[PET-OMAD-S (machine-learned potential)] B3P2Sb in P3m1, no. 156: bulk modulus = 137 GPa
[GW (G0W0 from r2SCAN)] Pb5SSe4 in R3m, on the lattice of Hg5SSe4: calculated band gap = 0.39 eV